Calculated properties

Calculations on A15 V3Ir (space group Pm-3n) (r2SCAN structure) with PBEsol + Boltzmann transport with a constant mean free path (remark: the same calculation in r2SCAN missed its lab check; the mean Hall coefficient's sign depends on the scattering that is assumed) yield an ordinary weak-field Hall coefficient at 295 K (negative if electron-like) of -1.18 ×10⁻¹⁰ m³/C. Calculations on SrTiO$_{3}$ perovskite with 2 Nb on Ti sites and 1 strontium vacancy per 4 f.u. (lowest-energy configuration found, zero stress, space group C2, pseudocubic axes a ≤ b ≤ c, single-domain response at 0 K and constant strain) with r²SCAN+rVV10 with PBEsol's Born charges and ε∞ (remark: this method missed its lab check; a very soft mode makes the permittivity uncertain along one axis; the cell is polar, so this may be a frozen ferroelectric's response; omits the quantum motion that keeps real SrTiO3 non-polar) yield a mean static permittivity of 290, a static permittivity along a of 680, a static permittivity along b of 111 and a static permittivity along c of 76.4. Calculations on perovskite SrTiO3 with 1 Zr for Ti in 4 formula units ((111) film at 0% biaxial strain, space group P1) with DFT-LDA (remark: not checked against measurements; for one orientation of the dopants) yield a strain energy relative to the stress-free cell of 1.3 meV per formula unit and a mean in-plane stress (positive if tensile) of 0.1 GPa. Calculations on the aqueous cleavage of the In-O bond of In(OH)2(H2O)-OZn(OH)(H2O)2 (a cluster model of an oxide of In, Ga, Zn or Sn, such as IGZO or ITO) by F⁻ (1 M etchant, 3 more waters treated explicitly, bond from the metal to the incoming group forms first) with B3LYP-D4/C-PCM (remark: this method missed its lab check; the metal has fewer neighbors than in many solids, so may react far more easily than its film; the metal may hold too few waters; ωB97M-V's barriers on metals are below measured ones; forms with a further bridge, which can be much lower, were left out) yield a Gibbs energy rise at 25 °C (between the two points that set ωB97M-V's barrier) of 29.9 kJ/mol. With r²SCAN + spin-orbit coupling + Boltzmann transport with a constant mean free path, we obtain for CaPdIn (space group Pnma) (r2SCAN structure, axes b < a < c) (remark: the same calculation in r2SCAN missed its lab check; so anisotropic that a polycrystal's value can lie far from the mean) an apparent carrier density from the size of the mean Hall coefficient at 295 K of 3.04 ×10²² cm⁻³ and a Hall mobility at 295 K per nm of mean free path of 1.21 cm²/(V s). With r²SCAN+rVV10, we obtain for a shorted capacitor of wurtzite Al0.67Sc0.33N (0001) between Pt(111) electrodes (8 cation planes thick, ordered alloy with zigzag chains of the rarer cation, fcc Pt strained to fit the film, abrupt single-domain model, with 1/3 N added for each outermost cation at its top interface, polarized away from the top interface, at the interface that the polarization points toward) (remark: not checked against measurements) an areal density of contacts from the film's Al to the electrode's Pt of 7.2 per nm², a shortest length of contacts from the film's Al to the electrode's Pt of 2.53 Å, a mean length of contacts from the film's Al to the electrode's Pt of 2.53 Å, an areal density of contacts from the film's Sc to the electrode's Pt of 14.5 per nm², a shortest length of contacts from the film's Sc to the electrode's Pt of 2.69 Å and a mean length of contacts from the film's Sc to the electrode's Pt of 3.14 Å. With HSE, we obtain for interstitial Ir in diamond cubic Si (space group Fd-3m) (charge 0, spin 1/2, about Cs symmetry, nucleus: Si with 1 Ir at 2.33 Å and 4 Si at 2.33 to 2.60 Å, with the most spin) a net spin on the atom (in its Voronoi cell) of 0.203 electrons, a net s spin on the atom (in its PAW sphere) of 0.004 electrons and a net p spin on the atom (in its PAW sphere) of 0.074 electrons. With PBE0-D3(BJ)//ωB97X-D3(BJ), we obtain for the gas-phase dissociative electron attachment e⁻ + NbEtCl4 → NbCl4 + C2H5⁻ (remark: not checked against measurements) a thermochemical threshold energy at 0 K of 1.89 eV. Calculations on Si$_{3}$Ge:In (P-4m2, 4.17% of Si sites, [In] = 1.5×10²¹ cm⁻³) (ordered alloy, periodic array of neutral dopants, site beside 2 Si and 2 Ge, at the undoped r2SCAN lattice, site symmetry mm2, no spin-orbit coupling) with TASK on r²SCAN geometries (remark: not checked against measurements; another form is close in energy, and other methods may prefer it) yield an energy of the conduction valley at 0.33 of the way from Γ to Z relative to the band edge (undoped host) of 0.254 eV and a change on doping in the energy of the conduction valley at 0.33 of the way from Γ to Z relative to the band edge of 0.017 eV. Calculations on a free-standing (100) slab of polar orthorhombic (Pca21) HfO$_{2}$ with 4 cation layers (polar axis along c, in-plane lattice parameters relaxed, areas refer to the as-cut cell, clean surfaces) with r²SCAN+rVV10 (remark: not checked against measurements; the film left that phase as it relaxed, and what it became depends on the search) yield a spacing between cation layers 1 and 2 (counted from the surface, mean of both faces) of 2.434 Å and a spacing between cation layers 2 and 3 (counted from the surface, mean of both faces) of 2.749 Å. Calculations on a C atom (bonded to O and 2 C) of intact adsorbed acetylacetone (enol) on 0.25 ML O(fcc)/Ir(111)-(2×2) (adsorption density 0.98 nm⁻²) with PBEsol ΔSCF on r²SCAN+rVV10 geometries (remark: its lab check passed, but had no case like this; a bond of the surface opens) yield a core-level C 1s binding energy (from the Fermi level, calibrated to one measured line) of 285.71 eV. Calculations on a shorted capacitor of wurtzite AlN (0001) between Nb(110) electrodes (8 cation planes thick, bcc Nb strained to fit the film, abrupt single-domain model, planes counted from the interface that the polarization points away from) with r²SCAN+rVV10 (remark: not checked against measurements) yield a density of states at the Fermi level in cation plane 1 of 0.012 per eV per cation, a density of states at the Fermi level in cation plane 2 of 0.00079 per eV per cation, a density of states at the Fermi level in cation plane 3 of 9e-05 per eV per cation, a density of states at the Fermi level in cation plane 4 of 1.6e-05 per eV per cation, a density of states at the Fermi level in cation plane 5 of 6.5e-05 per eV per cation and a density of states at the Fermi level in cation plane 6 of 0.00049 per eV per cation.